Within r2SCAN on HSE06 geometries, Zn on Si's site next to interstitial F in diamond cubic Si (Fd-3m) (charge 0, spin 1/2, about Cs symmetry, nucleus: Si with 1 Zn at 2.32 Å and 3 Si at 2.32 to 2.35 Å, 4.12 Å from the atom with the most spin, mean of 2 alike) is found to have a spin density integrated over the atom's Voronoi cell of 0.042 electrons.
Within r2SCAN on HSE06 geometries, the F<sub>O</sub>–F<sub>i</sub> pair in monoclinic HfO<sub>2</sub> (charge +1, spin 1/2, on the O site with 3 Hf at a mean 2.08 Å, about C1 symmetry, nucleus: Hf with 7 O at 2.05 to 2.24 Å, 3.06 Å from the atom with the most spin) (remark: a lower, rearranged state exists) is found to have a spin density integrated over the atom's Voronoi cell of -0.006 electrons.
Within DD-PBE0 on HSE06 geometries, C<sub>i</sub> in zinc-blende SiC (3C polytype, charge 0, spin 1, about D2d symmetry, nucleus: Si with 4 C at 1.88 to 1.90 Å, 3.05 Å from the atom with the most spin, mean of 4 alike) is found to have a spin density integrated over the atom's Voronoi cell of 0.001 electrons.